Computed values

DFT (PBE) gives a (001) slab of rock-salt chromium monotelluride (11.4-Å-thick slab) an electronic DOS in a window of about ±0.2 eV centered on the Fermi energy of 0.532 states/eV per atom, a degree of spin polarisation around EF of 98.76 % and a highest spin magnetic moment among all atomic sites of 3.804 μB.

PW91 predicts that a (001) slab of C38-type manganese aluminum germanide (5.8-Å-thick slab) (remark: doubtful) has an electronic DOS in a window of about ±0.2 eV centered on the Fermi energy of 0.418 states/eV per atom and a degree of spin polarisation around EF of 25.06 %.

DFT (PBE) gives the (110) surface of Ta3MoCo2 (space group Fmm2) (8.6 Å film) an electronic DOS in a window of about ±0.2 eV centered on the Fermi energy of 1.088 states/eV per atom.

PBE+D3(BJ) gives a sheet of InAsS4 (space group P2/m) (1 layer) an electronic DOS in a window of about ±0.2 eV centered on the Fermi energy of 0.346 states/eV per atom.

DFT (PBEsol) gives TaW (space group #67) an electronic DOS in a window of about ±0.2 eV centered on the Fermi energy of 0.694 states/eV per atom and an average band velocity magnitude at EF of 5.962 10⁵ m/s.

BLYP gives a (010) slab of Ta₃Mo₂ (space group #69) (9.2-Å-thick slab) an electronic DOS in a window of about ±0.2 eV centered on the Fermi energy of 0.953 states/eV per atom.

AM05 gives Ag2In3 (space group P-3m1) an electronic DOS in a window of about ±0.2 eV centered on the Fermi energy of 0.392 states/eV per atom.

PW91 gives a (100) slab of titanium monosilicide (TiSi) (thickness ~7 Å, Zr replacing the outermost Ti atoms) an electronic DOS in a window of about ±0.2 eV centered on the Fermi energy of 0.584 states/eV per atom.

WC predicts that HfTa₃ (space group #65) has an electronic DOS in a window of about ±0.2 eV centered on the Fermi energy of 1.473 states/eV per atom.

WC gives the (11-20) surface of CSi7 (space group P3m1) (5.4 Å film) an electronic DOS in a window of about ±0.2 eV centered on the Fermi energy of 0.207 states/eV per atom.

DFT (r2SCAN) predicts that a (100) slab of CoPdSi₂ (space group #4) (9.2-Å-thick slab) has an electronic DOS in a window of about ±0.2 eV centered on the Fermi energy of 0.414 states/eV per atom.

DFT (PBEsol) gives a (110) slab of titanium dioxide (TiO₂) (thickness ~10 Å, Se replacing the outermost O atoms) (remark: doubtful) an electronic DOS in a window of about ±0.2 eV centered on the Fermi energy of 0.277 states/eV per atom.

DFT (PBEsol) gives a (001) slab of B20 manganese monosilicide (8.9-Å-thick slab) an electronic DOS in a window of about ±0.2 eV centered on the Fermi energy of 0.570 states/eV per atom, a degree of spin polarisation around EF of -38.82 % and a highest spin magnetic moment among all atomic sites of 2.708 μB.

SCAN predicts that the (11-20) surface of BaAlSi (space group P-6m2) (10.7 Å film) has an electronic DOS in a window of about ±0.2 eV centered on the Fermi energy of 0.545 states/eV per atom.

DFT-LDA predicts that a (111) slab of HgAg₃ (space group #221) (4.7-Å-thick slab) has an electronic DOS in a window of about ±0.2 eV centered on the Fermi energy of 0.399 states/eV per atom.

optB88-vdW predicts that AuCuSn₂ (space group #58) has an electronic DOS in a window of about ±0.2 eV centered on the Fermi energy of 0.335 states/eV per atom.

DFT (PBEsol) gives a (010) slab of VTaSe₄ (space group #65) (8.9-Å-thick slab) an electronic DOS in a window of about ±0.2 eV centered on the Fermi energy of 0.718 states/eV per atom, a degree of spin polarisation around EF of 78.64 % and a highest spin magnetic moment among all atomic sites of 1.593 μB.

DFT (PBE) gives a (111) slab of CaF2-type AuIn₂ (3.9-Å-thick slab) an electronic DOS in a window of about ±0.2 eV centered on the Fermi energy of 0.497 states/eV per atom.

PBE+D3(BJ) gives a sheet of Hg2PBr (space group R3m) (2 layers) an electronic DOS in a window of about ±0.2 eV centered on the Fermi energy of 0.119 states/eV per atom.

WC predicts that D03-ordered triiron aluminide has an electronic DOS in a window of about ±0.2 eV centered on the Fermi energy of 0.905 states/eV per atom, an average band velocity magnitude at EF of 2.485 10⁵ m/s, a degree of spin polarisation around EF of -46.81 % and a highest spin magnetic moment among all atomic sites of 2.397 μB. In experiments on it, the ordered moment is 2.18 μB (DO3, for Fe, 300 K, Fe_II site, spin moment, corrected to perfect atomic order).

DFT-LDA predicts that a (010) slab of ZrTiSi₂ (space group #26) (15.5-Å-thick slab) has an electronic DOS in a window of about ±0.2 eV centered on the Fermi energy of 0.653 states/eV per atom.

PBE+D3(BJ) predicts that a 2D sheet of niobium disulfide (NbS₂) (space group #194) (5-layer slab) has an electronic DOS in a window of about ±0.2 eV centered on the Fermi energy of 0.853 states/eV per atom.

DFT (PBEsol) predicts that a (112̄0) slab of LiMoC₂ (space group #166) (9.2-Å-thick slab) has an electronic DOS in a window of about ±0.2 eV centered on the Fermi energy of 0.385 states/eV per atom.

DFT (PBEsol) gives a (010) slab of marcasite iron ditelluride (space group #58) (15.4-Å-thick slab) (remark: doubtful) an electronic DOS in a window of about ±0.2 eV centered on the Fermi energy of 0.659 states/eV per atom.